Calculated properties

At the HISS level, H_i point defect near the interface of a-ZrO2 on a-Al2O3 (2.7 Å from interface 1 in a-Al2O3, bonded to 1 O for q = +1 and to 1 Al for q = -1) (remark: one site in one model; a metastable level in HSE06; the same calculation in HSE06 missed its lab check) shows a thermodynamic transition level ε(0/-1) relative to the valence band maximum of amorphous ZrO2 of 2.93 eV.